With transition-state theory on rev-vdW-DF2//r²SCAN+rVV10 (no better than guessing on published processes), we obtain for the initial uptake of Mo(CO)6 after the inhibitor isopropanol (100 Pa; a layer with a one-molecule gap in each cell wherever it stays) on bare W(110) versus amorphous Si3N4 with 4.3 NH2 and 4.3 NH per nm² (precursor at 10 Pa) (remark: this method missed its lab check on sticking probabilities; first steps on ideal surfaces, not a film's selectivity; one patch of a glass that a learned potential made; the slab has a lower form; this approach missed its lab check on selectivity; uptake on Si3N4 is rough; uptake on W(110) is rough) a log10 of the uptake rate on W(110) over that on Si3N4 (150 °C) of 0.7, a log10 of the uptake rate on W(110) over that on Si3N4 (250 °C) of 0.2 and a log10 of the uptake rate on W(110) over that on Si3N4 (350 °C) of -0.1.